Q: What does GGA-PBEsol give for PtAgCu2 (P4/mmm) (remark: without LO-TO splitting)?
A: The maximum zone-center phonon frequency (no LO-TO splitting) is 229 cm^-1.

Q: What does PET-MAD-S 1.6 (machine-learned potential) give for VMo2 (Cmcm) (remark: without LO-TO splitting)?
A: The maximum zone-center phonon frequency (no LO-TO splitting) is 261 cm^-1.

Task: estimate the PET-OMat-S+D3(BJ) (machine-learned potential) result for AgCoCl3 (Cmc21) (remark: not the ground state; without LO-TO splitting).
Answer: maximum zone-center phonon frequency (no LO-TO splitting) 323 cm^-1

Task: estimate the GGA-PBEsol result for La4CuZn (P4/mmm) (remark: without LO-TO splitting).
Answer: maximum zone-center phonon frequency (no LO-TO splitting) 129 cm^-1